Simulation summary

Compound; Symmetry; Case; Theory; Remark; Result
In2SiTe4; I-4; -; r2SCAN+rVV10; -; average volume per atom 36 A^3/atom
Bi24WSb7Te48; Cm; -; r2SCAN+rVV10; -; average volume per atom 36 A^3/atom
monoclinic sodium mercury germanide (NaHgGe); P2₁/c; -; r²SCAN; -; ΔHf -0.1 eV per atom
δ-AlK₃F₆; -; (110) facet; DD-RSH-CAM, as a correction to r2SCAN+rVV10; "about 0.9 eV less on a face of like energy; a learned potential puts a cut that couldn't be used 0.05 J/m² lower; the crystal distorts in a learned potential"; "DD-RSH-CAM ionization potential 12.58 eV; E_vac − E_CBM (DD-RSH-CAM) -0.94 eV"